Computed values

With r2SCAN+rVV10, we obtain for C$_{12}$H$_{9}$Br$_{2}$NO$_{2}$S (P$\bar{1}$, no. 2) a bulk modulus B of 11 GPa. Calculations on BaRh$_{6}$Sb$_{4}$ (P$\bar{6}$m2, no. 187) with DFT (r2SCAN) yield a bulk modulus B of 149 GPa. Calculations on Rb$_{4}$KTl$_{3}$Cl$_{8}$ (R$\bar{3}$m, no. 166) with r2SCAN+rVV10 yield a bulk modulus B of 21 GPa. With DFT (r2SCAN), we obtain for Sc$_{2}$PtGa (P4/mmm, no. 123) a bulk modulus B of 111 GPa. Calculations on TiAgZn$_{6}$ (P4/mmm, no. 123) with DFT (r2SCAN) yield a bulk modulus B of 105 GPa. With DFT (r2SCAN), we obtain for LaSc$_{2}$Ga$_{3}$ (P4/mmm, no. 123) a bulk modulus B of 73 GPa. With DFT (r2SCAN), we obtain for MgCrB$_{4}$ (Pbam, no. 55) a bulk modulus B of 179 GPa. With DFT (r2SCAN), we obtain for Eu$_{3}$(BO$_{3}$)$_{2}$ (C2/c, no. 15) a bulk modulus B of 87 GPa.